DFT results

When a Ga atom (bonded to 6 O at 1.94 to 2.06 Å) in amorphous multicomponent oxide with In, Ga and Zn cations in a mole ratio of 3:2:1 (pristine, quenched model 2) is calculated with HSE06 on r2SCAN geometries (remark: such values missed their lab check; a learned potential made the glass), the ⁷¹Ga quadrupole coupling C_Q (eQV_zz/h) is 7.2 MHz.

We ran harmonic transition-state theory on optB88-vdW//rev-vdW-DF2 on the reaction AlCpI2* → AlI2* + (Cp)* on Al/Rh-terminated RhAl(110) (remark: the same calculation in rev-vdW-DF2 missed its lab check on barriers; close to its periodic image, so may depend on the cell's size; the barrier may be far too high, as the path may not begin at the reactant's lowest pose; only an estimate, as no saddle converged) and found that its log10 kf(200 °C) in s⁻¹ is 2.9, its log10 kf(300 °C) in s⁻¹ is 5.0, its log10 kf(400 °C) in s⁻¹ is 6.4 and its log10 of the reaction probability per gas-surface collision at 300 °C is 0.0.

When an O atom (bonded to 1 Ga and 3 Zn; 3.24 Å from the defect) at interstitial H (charge +1; as a hydroxyl; nearest metals Zn at 2.4 Å, Zn at 2.5 Å, Zn at 2.7 Å, Ga at 2.9 Å and In at 2.9 Å) in amorphous multicomponent oxide with In, Ga and Zn cations in a mole ratio of 1:3:6 is calculated with HSE06 on r2SCAN geometries (remark: such values missed their lab check; a learned potential made the glass; the sign means little, as η is near 1), the C_Q (e²qQ/h) of ¹⁷O is 3.73 MHz.

We ran DFT-r2SCAN on the 12 O atoms (those within 4 Å of the defect) at an O vacancy (charge 0; the missing O was bonded to 1 In, 1 Ga and 2 Zn; nearest metals Zn at 1.6 Å, Zn at 1.7 Å, In at 2.1 Å, Ga at 2.9 Å and Ga at 3.7 Å) in amorphous multicomponent oxide with In, Ga and Zn cations in a mole ratio of 1:1:2 (remark: not checked against measurements; a learned potential made the glass; includes a lasting rearrangement of the glass) and found that its initial-state ⟨EB(defect) − EB(no defect)⟩ for the O 1s level of the same atoms is 0.09 eV.